Simulation summary

cubic MgS (100) on monoclinic ZnV2O6 (201) by r²SCAN+rVV10 with HSE06 band edges -> band offset VBM(MgS) − VBM(ZnV2O6) 2.73 eV, band offset CBM(MgS) − CBM(ZnV2O6) 2.98 eV
rock-salt GdSb (100)/β-Ag2MoO4 (110) contact by r²SCAN+rVV10 with HSE06 band edges (remark: this method failed a lab check: a barrier's change between two metals on one substrate; 4f levels left out) -> n-SBH 1.81 eV, p-SBH 1.69 eV
P-4m2 Si3Ge(110) [diamond structure (100)] on C2221 Y3TaO7(010) by r²SCAN+rVV10 -> work of separation 0.94 J/m^2, minimum interfacial distance 1.65 angstrom, interface dipole barrier 0.81 eV
monoclinic Ni3Sn4 (001)/tetragonal HfO2 (100) interface by r²SCAN+rVV10 -> minimum interfacial distance 2.03 angstrom, interface dipole barrier 0.96 eV
tetragonal MnAl (001)/cubic TiPtSn (100) interface by r²SCAN+rVV10 -> minimum interfacial distance 2.49 angstrom, interface dipole barrier 0.04 eV
Ta2Si/Si (001) Schottky junction, with interfacial B by r²SCAN with HSE06 band edges (remark: this method failed its lab check) -> n-SBH 0.36 eV, p-SBH 0.76 eV
hexagonal NbSi2 (10-11)/orthorhombic Nb2C (100) interface by r²SCAN+rVV10 -> work of separation 4.17 J/m^2, minimum interfacial distance 1.96 angstrom, ΔΦ (NbSi2 relative to Nb2C) 1.59 eV
interface of InxAl1−xSb (x = 0.375) with InxGa1−xAs (x = 0.875) on a (001) InAs substrate by HSE06 + spin-orbit coupling -> band offset CBM(In0.875Ga0.125As) − CBM(In0.375Al0.625Sb) -1.349 eV, band offset VBM(In0.375Al0.625Sb) − VBM(In0.875Ga0.125As) 0.462 eV, calculated Eg(In0.375Al0.625Sb) 1.144 eV, calculated Eg(In0.875Ga0.125As) 0.256 eV
rhombohedral RbDyS2 (10-14)/cubic BaSnO3 (110) interface by r²SCAN+rVV10 -> work of separation 0.83 J/m^2, minimum interfacial distance 2.24 angstrom, interface dipole barrier -0.12 eV
In in place of Si at the interface of Ti5Si3(10-11) on Si(001), 1.69×10¹⁴ per cm² by hybrid DFT (HSE06) (remark: another sort of site lies lower; an idealized interface; the same calculation in r2SCAN failed its lab check) -> n-type Schottky barrier ΦBn 0.60 eV, Schottky barrier height for holes 0.55 eV
tetragonal Si3Ge (112) [diamond structure (110)]/cubic CeO2 (110) interface by r²SCAN+rVV10 -> work of separation 2.53 J/m^2, minimum interfacial distance 1.65 angstrom, interface dipole barrier 1.60 eV
4H-SiC channel with an a-Al0.9Si0.1O1.55 dielectric by dielectric-dependent PBE0 (remark: a learned potential made the glass) -> calculated Eg,ins 7.502 eV
F-43m GaP(110) on Fd-3m Ge(110) by r²SCAN+rVV10 with dielectric-dependent hybrid r²SCAN band edges (remark: this method missed its lab check) -> band offset CBM(GaP) − CBM(Ge) 0.56 eV [lab value: the interface of Ge with GaP: conduction band offset = 0.77 eV (GaP's edge is the higher, (110) face, amorphous Ge on GaP(110), photoemission)]
monoclinic Bi2In4S9 (001) on trigonal BaMg2P2 (0001) by r²SCAN+rVV10 with HSE06 band edges -> band offset VBM(Bi2In4S9) − VBM(BaMg2P2) -1.65 eV, band offset CBM(Bi2In4S9) − CBM(BaMg2P2) -1.11 eV
largely disordered RuZr on amorphous HfSiO4 with 7 O/nm² between them by r²SCAN with HSE06 band edges (remark: a learned potential made the glass; doubtful) -> p-SBH 4.439 eV
GaN channel with an a-Zr0.6Ba0.4O1.16N0.29 dielectric by dielectric-dependent PBE0 (remark: a learned potential made the glass) -> calculated Eg,ins 4.226 eV
1L MoS2 channel with an a-Sc2O3 dielectric by r²SCAN with hybrid band edges (remark: a learned potential made the glass; this method failed its lab check) -> band offset CBM(Sc2O3) − CBM(MoS2) 2.742 eV, band offset VBM(MoS2) − VBM(Sc2O3) 0.947 eV
Au5Sn/AlGaAs2 (110) Schottky junction by r²SCAN with HSE06 band edges (remark: this method failed its lab check) -> n-SBH 1.13 eV, p-SBH 0.61 eV
Zn (0001)–M′-fergusonite-structured YTaO4 (−111) interface by r²SCAN+rVV10 -> interlayer distance at the interface 2.44 angstrom
cubic RuAl (110)/cubic CdSe (110) interface by r²SCAN+rVV10 -> minimum interfacial distance 2.50 angstrom, interface dipole barrier 0.34 eV
cubic HoTe (100)/monoclinic V2O5 (001) contact by r²SCAN+rVV10 with HSE06 band edges (remark: this method failed a lab check: a barrier's change between two metals on one substrate; 4f levels left out) -> n-SBH 0.28 eV, p-SBH 2.55 eV
tetragonal MgF2 (110) on tetragonal ZrO2 (100) by r²SCAN+rVV10 with HSE06 band edges -> band offset VBM(MgF2) − VBM(ZrO2) -2.74 eV, band offset CBM(MgF2) − CBM(ZrO2) 1.20 eV
Im-3m Ta(110) on C2/c PrNbO4(010) by r²SCAN+rVV10 -> minimum interfacial distance 2.05 angstrom, interface dipole barrier 1.88 eV
interfacial Zn occupying Al or Ga lattice sites in the Al0.25Ga0.75N/GaN(0001) heterostructure, 2.85×10¹⁴ per cm² by DFT (r2SCAN) -> substitutional impurity energy on the aluminum site in the bulk region of Al0.25Ga0.75N, referenced to the principal interface site 0.07 eV
Ni2Ga3/O-terminated diamond (001) Schottky junction by DFT (r2SCAN) -> interface energy per unit area -2.19 J/m^2
rhombohedral InF3 (10-14) on monoclinic HfSe3 (10-1) by r²SCAN+rVV10 with HSE06 band edges -> band offset VBM(InF3) − VBM(HfSe3) -5.49 eV, band offset CBM(InF3) − CBM(HfSe3) 0.12 eV
P-6m2 TaN(11-20) on Imma BaAg2(011) by r²SCAN+rVV10 -> work of separation 1.70 J/m^2, minimum interfacial distance 2.78 angstrom, ΔΦ (TaN relative to BaAg2) 2.29 eV
SnS on MoSSe by HSE06 with r²SCAN's spin-orbit shift -> calculated Eg(MoSSe) 1.938 eV, calculated Eg(SnS) 2.126 eV
1L MoS2 channel with an a-Si0.7Nb0.3O2.15 dielectric by r²SCAN with hybrid band edges (remark: a learned potential made the glass; this method failed its lab check) -> band offset CBM(Si0.7Nb0.3O2.15) − CBM(MoS2) 1.332 eV, band offset VBM(MoS2) − VBM(Si0.7Nb0.3O2.15) 4.138 eV
tetragonal Mo5Si3 (100)/tetragonal PtS (101) interface by r²SCAN+rVV10 -> minimum interfacial distance 2.32 angstrom, interface dipole barrier -0.91 eV
orthorhombic GeS (100)/trigonal BaMg2As2 (10-11) interface by r²SCAN+rVV10 -> work of separation 0.59 J/m^2, minimum interfacial distance 2.52 angstrom, interface dipole barrier 0.81 eV
fcc Pd (110)/cubic BAs (110) interface by r²SCAN+rVV10 (remark: this method failed a lab check: work of separation) -> work of separation 2.75 J/m^2